First-principles data

When the C4 Si3 W1 (010) surface (No. 8) (t_film = 6.2 Å) is calculated with DFT-r2SCAN, the mean distance to the nearest neighbour is 1.841 Å, the distance between the film's outermost nuclei is 4.699 Å and the shortest distance between two atoms is 1.781 Å.

We ran r2SCAN+D3(BJ) on Ag4 Sc5 Zn1 (No. 123) (remark: doubtful: it includes the strain energy of another functional's geometry) and found that its formation energy is -0.32 eV per atom.

When the Nb5 S2 (110) surface (No. 139) (t_film = 4.7 Å) is calculated with BLYP, the density of states within about 0.2 eV of the Fermi level is 1.067 states/eV per atom.

We ran r2SCAN+rVV10 on tellurium-site phosphorus (next to 3 Sc) in Ge1 Sb2 Sc2 Te7 (No. 164) (1/21 substitution) and found that its calculated widest gap near the Fermi level is 0.545 eV and its calculated gap between filled and empty levels is 0.000 eV.

We ran DFT-r2SCAN on the (11-20) surface of ZnReF6 (R-3) (10.3 Å film) and found that its largest spin moment on one atom is 1.746 μB.

We ran r2SCAN+SOC on Pt substituting for Au in Ba2AuSn3 (Fmmm) (1 in 4) (remark: doubtful: it includes the strain energy of another functional's geometry) and found that its substitution energy is -0.16 eV.

When a neutral arsenic vacancy (9-fold site) in As2 Cu2 K3 Na1 (No. 6) (supercell of 32 atoms) is calculated with DFT-HSE06, the calculated widest gap near the Fermi level is 0.750 eV, the calculated gap between filled and empty levels is 0.334 eV, the net spin moment of the cell is 1 μB and the largest spin moment on one atom is 0.064 μB.

We ran DFT-PBEsol on Fe1 In1 Ir2 O7 (No. 74) (remark: not the ground state) and found that its mean distance from Fe to its 8 nearest neighbours is 2.253 Å.

When a freestanding sheet of Pt3 Se10 Zr2 (No. 12) (layer count 2) is calculated with DFT (LDA), the electron affinity is 4.95 eV.

We ran DFT-r2SCAN on yttrium-site titanium (17-fold site) in Ag3 Ga8 Y3 (No. 12) (1/6 substitution) (remark: doubtful) and found that its density of states within about 0.4 eV of the Fermi level is 0.309 states/eV per atom, its spin polarisation near the Fermi level is 17.02 %, its net spin moment of the cell is 1.425 μB and its largest spin moment on one atom is 1.299 μB.

We ran DFT-r2SCAN on a neutral As vacancy (8-fold site) in Ti2SiAs3 (P-4m2) (48-atom cell, from the pure elements) and found that its formation energy is 1.50 eV.

When neutral gallium on the boron site in B2 Ga1 In1 N4 (No. 121) (72-atom supercell, referenced to the pure elements) is calculated with DFT-PBEsol (remark: doubtful: the cell isn't fully relaxed), the formation energy is -0.20 eV.

When cobalt-site ruthenium in Au1 Co1 Sn2 (No. 164) (1/9 substitution) is calculated with DFT-r2SCAN, the density of states within about 0.4 eV of the Fermi level is 0.553 states/eV per atom.

We ran TASK on the (001) surface of MgAgCu (P4/nmm) (10.0 Å film) and found that its work function is 3.35 eV.

We ran rVV10 on Hf2 Se10 Ta1 Zr2 (No. 164) and found that its density of states within about 0.4 eV of the Fermi level is 0.253 states/eV per atom.

When In substituting for Al in Sc9ZrAl2 (P4/mmm) (1 in 4) is calculated with DFT-PBEsol, the density of states within about 0.4 eV of the Fermi level is 1.298 states/eV per atom.